Computed values

GaAlSb2 (P-4m2), Nb on Al's site, an ordered alloy by HSE06 hybrid DFT => distance from the Nb atom to its nearest neighbour, Sb (charge 0) 2.73 Å, displacement of the Nb atom from the lattice site (charge 0) 0.04 Å
AlSb, Nb atom occupying an Al lattice site by DD-RSH-CAM => distance from the Nb atom to its nearest neighbour, Sb (charge +1) 2.71 Å, displacement of the Nb atom from the lattice site (charge +1) 0.14 Å, distance from the Nb atom to its nearest neighbour, Sb (charge 0) 2.73 Å, displacement of the Nb atom from the lattice site (charge 0) 0.10 Å, distance from the Nb atom to its nearest neighbour, Al (charge -1) 2.85 Å, displacement of the Nb atom from the lattice site (charge -1) 2.49 Å